Computed values

We ran r2SCAN+U+rVV10 on HgV2I4 [Fd-3m] and found that its density ρ is 5.26 g/cm3.

When CsCuCoF6 [P21] is calculated with r2SCAN+rVV10, the density ρ is 4.63 g/cm3 and the energy of cohesion is 4.06 eV atom⁻¹.

We ran r2SCAN+U on CsCaCeF6 [F-43m] and found that its density ρ is 3.72 g/cm3 and its decomposition energy (negative if stable) is 88 meV/atom.

We ran r2SCAN+U on CoAuO2 [P63/mmc] and found that its density ρ is 10.88 g/cm3 and its decomposition energy (negative if stable) is -37 meV/atom.

We ran GGA-PBE on ZrNbV4 [F-43m] and found that its density ρ is 6.76 g/cm3, its energy of cohesion is 5.78 eV atom⁻¹ and its density of states at the Fermi energy is 2.06 per eV per atom.

We ran r²SCAN on USi [Pnma] and found that its density ρ is 11.75 g/cm3, its energy of cohesion is 5.43 eV atom⁻¹ and its density of states at the Fermi energy is 1.07 per eV per atom. Measurements on it find a density of 10.4 g/cm³ (ζ, orthorhombic).

When Gd(OH)2Cl [P21/m] is calculated with r2SCAN+rVV10, the density ρ is 5.32 g/cm3, the decomposition energy (negative if stable) is -51 meV/atom and the energy of cohesion is 4.99 eV atom⁻¹.

When Th2N2S [P-3m1] is calculated with GGA-PBE, the density ρ is 8.96 g/cm3, the decomposition energy (negative if stable) is -277 meV/atom and the energy of cohesion is 7.23 eV atom⁻¹. Experimentally, it has a density of 9.04 g/cm³ (Ce2O2S type, X-ray density, X-ray diffraction).

We ran r²SCAN on BiGaO3 [R-3] and found that its density ρ is 7.01 g/cm3, its decomposition energy (negative if stable) is 66 meV/atom and its energy of cohesion is 4.36 eV atom⁻¹.

When scheelite-type PbWO4 [I41/a] is calculated with r2SCAN+rVV10, the density ρ is 8.52 g/cm3, the decomposition energy (negative if stable) is -74 meV/atom and the energy of cohesion is 5.92 eV atom⁻¹. In the lab, it shows a density of 8.28 g/cm³ (tetragonal).

When TiCrBeB3 [Pbam] is calculated with r²SCAN, the density ρ is 4.61 g/cm3, the decomposition energy (negative if stable) is 163 meV/atom, the energy of cohesion is 5.64 eV atom⁻¹ and the density of states at the Fermi energy is 0.31 per eV per atom.

We ran r²SCAN on SrCu2Si2 [I4/mmm] and found that its density ρ is 5.21 g/cm3, its energy of cohesion is 4.16 eV atom⁻¹ and its density of states at the Fermi energy is 0.307 per eV per atom.

We ran r2SCAN+rVV10 on Ra3As2S8 [C2/c] and found that its density ρ is 4.94 g/cm3, its decomposition energy (negative if stable) is -36 meV/atom and its energy of cohesion is 4.05 eV atom⁻¹.

When YV2B6 [P6/mmm] is calculated with GGA-PBE, the density ρ is 5.22 g/cm3, the decomposition energy (negative if stable) is 34 meV/atom, the energy of cohesion is 6.52 eV atom⁻¹ and the density of states at the Fermi energy is 0.29 per eV per atom.

When TaNCl [Pmmn] is calculated with r²SCAN, the density ρ is 6.94 g/cm3, the decomposition energy (negative if stable) is 61 meV/atom, the energy of cohesion is 6.05 eV atom⁻¹ and the density of states at the Fermi energy is 0.27 per eV per atom.

We ran r²SCAN on NaCa2Ru2Si2 [I4/mmm] and found that its density ρ is 3.69 g/cm3, its decomposition energy (negative if stable) is 27 meV/atom, its energy of cohesion is 4.47 eV atom⁻¹ and its density of states at the Fermi energy is 0.51 per eV per atom.

We ran r2SCAN+rVV10 on Cu2MgGeSe4 [I-4] and found that its density ρ is 5.02 g/cm3, its decomposition energy (negative if stable) is 32 meV/atom and its energy of cohesion is 3.68 eV atom⁻¹.

When BaCdGe [P63/mmc] is calculated with r²SCAN, the density ρ is 5.83 g/cm3, the decomposition energy (negative if stable) is -57 meV/atom, the energy of cohesion is 2.91 eV atom⁻¹ and the density of states at the Fermi energy is 0.09 per eV per atom.

We ran GGA-PBE on Sc3Ni2Si3 [Cmcm] and found that its density ρ is 4.42 g/cm3, its decomposition energy (negative if stable) is -1 meV/atom, its energy of cohesion is 5.33 eV atom⁻¹ and its density of states at the Fermi energy is 0.39 per eV per atom.

When Li2EuGeS4 [I-42m] is calculated with r²SCAN, the density ρ is 3.70 g/cm3, the decomposition energy (negative if stable) is -23 meV/atom and the energy of cohesion is 4.04 eV atom⁻¹. In experiments on Li2EuGeS4 (I-42m), the density is 3.694 g/cm³ (tetragonal, 173 K, calculated from X-ray cell).

We ran r²SCAN on HfMnH7 [R3m] and found that its density ρ is 6.52 g/cm3 and its energy of cohesion is 3.05 eV atom⁻¹.

When Cs4NaNi3O8 [Amm2] is calculated with r²SCAN, the density ρ is 3.91 g/cm3 and the energy of cohesion is 3.74 eV atom⁻¹.

We ran r²SCAN on MgCoSe2 [P-4m2] and found that its density ρ is 4.22 g/cm3, its decomposition energy (negative if stable) is 28 meV/atom and its energy of cohesion is 3.73 eV atom⁻¹.

When CaMgSi [Pnma] is calculated with r²SCAN, the density ρ is 1.95 g/cm3 and the energy of cohesion is 3.18 eV atom⁻¹.

We ran r2SCAN+rVV10 on Sr2CoNCl2 [Immm] and found that its density ρ is 4.34 g/cm3 and its energy of cohesion is 4.42 eV atom⁻¹.

When KNaTiF6 [P4/nmm] is calculated with GGA-PBEsol, the density ρ is 2.58 g/cm3.

When Li2AlCrO4 [R-3m] is calculated with r2SCAN+U, the density ρ is 3.87 g/cm3 and the decomposition energy (negative if stable) is 40 meV/atom.

When CrF3 [Cmcm] is calculated with r2SCAN+U, the density ρ is 3.28 g/cm3 and the decomposition energy (negative if stable) is 11 meV/atom. Experimentally, CrF3 (R-3c) has a density of 3.78 g/cm³.

We ran r2SCAN+rVV10 on PbVO3 [I41md] and found that its density ρ is 7.85 g/cm3, its decomposition energy (negative if stable) is 75 meV/atom, its energy of cohesion is 5.43 eV atom⁻¹ and its density of states at the Fermi energy is 0.22 per eV per atom.

When Cs2NiI4 [I4/mmm] is calculated with r2SCAN+rVV10, the density ρ is 4.78 g/cm3 and the energy of cohesion is 2.89 eV atom⁻¹.

When Ba2CaTeO6 [Fm-3m] is calculated with GGA-PBE, the density ρ is 5.85 g/cm3, the decomposition energy (negative if stable) is -69 meV/atom and the energy of cohesion is 5.04 eV atom⁻¹. When Ba2CaTeO6 (Fm-3m) is measured, the density is 6.04 g/cm³ (perovskite-type, X-ray density).

When Rb2NaMnCl6 [P21/c] is calculated with r2SCAN+U, the density ρ is 2.86 g/cm3 and the decomposition energy (negative if stable) is 15 meV/atom.